{"compound": "rhombohedral CaMg2Au4In", "space_group": "R-3m, rhombohedral", "method": "r2SCAN", "absorption cross section per particle volume (C_abs/V) for a small sphere immersed in water, 400 to 700 nm [μm²/μm³]": 14, "absorption cross section per particle volume (C_abs/V) for a small sphere immersed in water, 700 to 1350 nm [μm²/μm³]": 3.2}